According to HSE06, Rb2NbMnF6 (Fm-3m) has a ρ of 4.420 g cm⁻³, a mean nearest-neighbour (NN) spacing of 2.316 Å, a cell parameter a of 8.664 Å and an average Nb-site bond length (6 nearest neighbors) of 2.215 Å. At the PBEsol level, Ta₂WMoC₄ (Amm2, No. 38) shows a bulk modulus of 344 GPa. At the MACE-MPA-0 (machine-learned potential) level, SrWS₄ (I4₁/a, No. 88) shows a bulk modulus of 40 GPa. At the OFR2 level, CuNi₄Al₅ (P4/mmm, No. 123) shows an average volume per atom of 11.9 Å^3/atom.